Simulation summary

tetragonal Sr3Fe2O5Br2 (space group I4/mmm, No. 139), biaxially strained by +1% in the (001) plane; PBE+D3(BJ) (remark: not the ground state); strain perpendicular to the (001) plane -1.410 %
rutile titanium dioxide, biaxially strained by -1% in the (001) plane; DFT (r2SCAN); strain perpendicular to the (001) plane 0.670 %